Calculations on an O atom (bonded to 3 In and 1 Ga; 3.11 Å from the defect) at an O vacancy (charge +2; the missing O was bonded to 2 In and 2 Zn; nearest metals Zn at 2.1 Å, In at 2.3 Å, In at 2.4 Å, Zn at 2.6 Å and Ga at 3.2 Å) in InGaZnO4 (amorphous) with r2SCAN (remark: not checked against measurements; a learned potential made the glass; without the cell's charged background, about 0.2 eV higher per unit of positive charge; with the core hole its sign may differ) yield an O 1s binding energy shift in the initial-state approximation, relative to the O mean in the pristine film of 0.16 eV and an initial-state ΔBE(O 1s) vs. the same atom without the defect of 0.23 eV.